SOGGA11 run on TiRu2Ni2Al3 (Amm2) finished: DOS near EF (about ±0.4 eV) = 0.490 states/eV per atom, G_Hill = 75.71 GPa, E_VRH = 196.9 GPa, ν (Hill average) = 0.301
r²SCAN run on LaIrRhO6 (P312) (remark: not the ground state) finished: mass density = 7.224 g cm⁻³, mean NN distance = 2.019 Å, lattice parameter a = 5.235 Å, c lattice constant = 5.133 Å, average bond length from Rh to its 6 closest atoms = 1.997 Å
MACE-MPA-0 (machine-learned potential) run on Mn2Fe3 (C2/m) finished: volume per atom = 10.9 Å^3/atom
r²SCAN run on Mg2InBi (P4/mmm) finished: DOS near EF (about ±0.4 eV) = 0.351 states/eV per atom
r²SCAN+rVV10 run on V2MoCr (P4/mmm), neutral Cr vacancy, 32-atom cell, from the pure elements finished: formation energy E_f = 3.09 eV
PBEsol run on BaY2SeS2 (C2/m) finished: DOS near EF (about ±0.4 eV) = 0.377 states/eV per atom, enthalpy of mixing ΔH_mix from the P-3m1 end members BaY2S3 and BaY2Se3 = 3.318 meV/atom
r²SCAN+rVV10 run on Pb2PdCl6 (P21/c), (001) surface, 16.1 Å film finished: CBM depth below vacuum = 4.77 eV
HSE06 run on ZrCuAl(10-10) surface (P-62m), 22.7 Å film finished: theoretical VBM–CBM gap = 0.00 eV